DFT results

- D03 Fe3Ge, tin-on-iron substitution (next to 4 Fe and 4 Ge), substitution level 1/24: PBEsol electronic density of states near the Fermi level (within about 0.4 eV) 0.857 states/eV per atom, spin polarization near the Fermi level -10.12 %, total spin moment per cell 41.91 μ_B, highest spin magnetic moment among all atomic sites 2.558 μ_B
- Ta3WS7Se (Cm): HSE06+D3(BJ) electronic density of states near the Fermi level (within about 0.4 eV) 0.413 states/eV per atom